When neutral interstitial C in Hf3TaAl2C2 in P3m1 (supercell of 32 atoms) is calculated with DFT (r2SCAN), the max. displacement of host atoms is 0.147 angstrom.
We ran DFT (PBEsol) on Ti2TaVO8 in Imm2 and found that its formation energy is -2.88 eV atom⁻¹.
When a neutral Pd vacancy (site 2 of 3) in La2Pd4Sb3As in P-4m2 (30-atom cell) is calculated with BEEF-vdW, the N(E) within ~0.4 eV of EF is 0.446 states/eV per atom.
We ran DFT (r2SCAN) on Si substituting for Ga (site 2 of 4) in InGa2AsSb2 in P3m1 (1 in 12) and found that its lattice constant a is 4.336 angstrom, its c-axis lattice parameter is 21.33 angstrom, its average of the 4 shortest interatomic distances from the doping site is 2.639 angstrom and its atomic volume change ΔΩ/Ω0 is 0.502 %.
When the neutral Au vacancy in Rb2CuAuCl6 in I4/mmm (supercell of 40 atoms) is calculated with hybrid DFT (HSE06), the computed largest gap near EF is 0.279 eV, the net spin magnetisation per cell is 1 μ_B and the largest on-site spin moment is 0.593 μ_B.
We ran GAM on a (001)-oriented HfCo4Ge6 surface in I-42m (thickness t = 12.8 Å) and found that its N(E) within ~0.2 eV of EF is 0.486 states/eV per atom.
When a (110) film of Sc2NiAl (about 9 Å thick, with Ga for the outermost Al) is calculated with DFT (LDA), the work function is 3.30 eV.
When Ti2Br5I in Amm2 is calculated with PBEsol+DMFT, the maximum PM-phase persistent d-shell moment is 0.586 μ_B, the largest equal-time local magnetic moment of any d shell is 1.482 μ_B and the effective mass enhancement is 1.673.
When AgCuIn2Bi2 in F222 is calculated with DFT (PBEsol), the formation energy is 0.06 eV atom⁻¹.
We ran hybrid DFT (HSE06) on the neutral Ti vacancy (6-fold site) in HfTi2VO8 in Cm (36-atom supercell, elemental reference states) and found that its energy of formation is 11.70 eV.
We ran PET-OMat-S (machine-learned potential) on a vanadium dopant on a Ti site in TiW7 in P4/mmm (1/4 substitution) and found that its substitution energy E_sub is 0.09 eV.
We ran PET-OMat-S (machine-learned potential) on NiGeO3 in R-3 and found that its polycrystalline shear modulus in the Voigt-Reuss-Hill approximation is 94.29 GPa, its VRH-averaged elastic modulus E is 241.3 GPa, its elastic stiffness coefficient c11 is 343.9 GPa, its elastic stiffness coefficient c12 is 135.9 GPa, its elastic stiffness coefficient c13 is 101.3 GPa and its elastic stiffness coefficient c33 is 288.9 GPa.
When the (11-20) surface of PtPd in P-6m2 (9.5 Å film) is calculated with DFT (LDA) (remark: doubtful: it includes the strain energy of another functional's geometry), the γ_surf is 2.45 J/m².
We ran MACE-MPA-0 (machine-learned potential) on Y3NiTe in P2_1/m and found that its incompressibility is 52 GPa.
When Hf2ZrNbS8 in Pm is calculated with r2SCAN+D3(BJ), the N(E) within ~0.4 eV of EF is 0.303 states/eV per atom.
When Cu3AsS4 in P-43m is calculated with HSE12s, the N(E) within ~0.4 eV of EF is 0.079 states/eV per atom.